At the r2SCAN+rVV10 level, an isolated slab with 6 metal-atom layers built from bulk ferroelectric Pca21 HfO2 in the (001) orientation (polar axis c, 1×2 cell, with 2 × (OH⁻ added on the positive face and H⁺ added on the negative face), doped with 1 Y for Hf and 1 interstitial H per 52 Å² cell, dopants in the outermost cation layer at the polarization's negative face) (remark: not checked against measurements) shows a solution energy (taking up bixbyite Y2O3 and H2O and giving off monoclinic HfO2) of -1.852 eV per Y.